With r²SCAN, we obtain for Sr3Pd8In (R3m, no. 160) a CIE 1976 lightness of 80, a CIE 1976 a* coordinate of 2, a colour coordinate b* of 4 and a metric chroma C*ab of 5. Calculations on PdPt3Ga2 (Pmc21, no. 26) with r²SCAN yield a CIE 1976 lightness of 81, a CIE 1976 a* coordinate of 0.00, a colour coordinate b* of 7 and a metric chroma C*ab of 7. With r²SCAN+rVV10, we obtain for AgBiSe3 (Cmcm) a CIE 1976 lightness of 71, a CIE 1976 a* coordinate of 2, a colour coordinate b* of -4 and a metric chroma C*ab of 5. With r²SCAN, we obtain for La2Ir4AlGe3 (P-4m2, no. 115) a CIE 1976 lightness of 74, a CIE 1976 a* coordinate of -2, a colour coordinate b* of 2 and a metric chroma C*ab of 3. Calculations on SrCuBiSb (P4/nmm) with r²SCAN+rVV10 yield a CIE 1976 lightness of 71, a CIE 1976 a* coordinate of 13, a colour coordinate b* of 20 and a metric chroma C*ab of 24. Calculations on FeNi (P-6m2, no. 187) with r²SCAN yield a CIE 1976 lightness of 80, a CIE 1976 a* coordinate of 4, a colour coordinate b* of -3 and a metric chroma C*ab of 5. Calculations on rhombohedral trinickel carbide with r²SCAN yield a CIE 1976 lightness of 75, a CIE 1976 a* coordinate of 2, a colour coordinate b* of 6 and a metric chroma C*ab of 6. With r²SCAN, we obtain for Y4ZnGa3 (P4/mmm, no. 123) a CIE 1976 lightness of 82, a CIE 1976 a* coordinate of 1, a colour coordinate b* of -1 and a metric chroma C*ab of 1. With r²SCAN, we obtain for V3Cr3Mn2 (Pmmm, no. 47) a CIE 1976 lightness of 77, a CIE 1976 a* coordinate of 0.00, a colour coordinate b* of -3 and a metric chroma C*ab of 3. With r²SCAN, we obtain for YIr2Ga2 (P4/nmm, no. 129) a CIE 1976 lightness of 79, a CIE 1976 a* coordinate of 2, a colour coordinate b* of 0.00 and a metric chroma C*ab of 2. Calculations on Ba3SiO (Pm-3m, no. 221) with r²SCAN+rVV10 yield a CIE 1976 lightness of 69, a CIE 1976 a* coordinate of -3, a colour coordinate b* of 9 and a metric chroma C*ab of 9. With r²SCAN, we obtain for BiHfSnO6 (P42nm, no. 102) a CIE 1976 lightness of 50, a CIE 1976 a* coordinate of -3, a colour coordinate b* of 9 and a metric chroma C*ab of 10. Calculations on Ti2CuGa3 (Fmmm) with r²SCAN yield a CIE 1976 lightness of 71, a CIE 1976 a* coordinate of 2, a colour coordinate b* of 0.00 and a metric chroma C*ab of 2. With r²SCAN, we obtain for Sc8SiTe4Se3 (R-3m) a CIE 1976 lightness of 63, a CIE 1976 a* coordinate of -2, a colour coordinate b* of 9 and a metric chroma C*ab of 9. With r²SCAN, we obtain for ScNiIrGa (I-4m2) a CIE 1976 lightness of 75, a CIE 1976 a* coordinate of 4, a colour coordinate b* of 4 and a metric chroma C*ab of 6. With r²SCAN, we obtain for Sr2Pd4GeAs3 (P-4m2, no. 115) a CIE 1976 lightness of 80, a CIE 1976 a* coordinate of -3, a colour coordinate b* of 29 and a metric chroma C*ab of 30.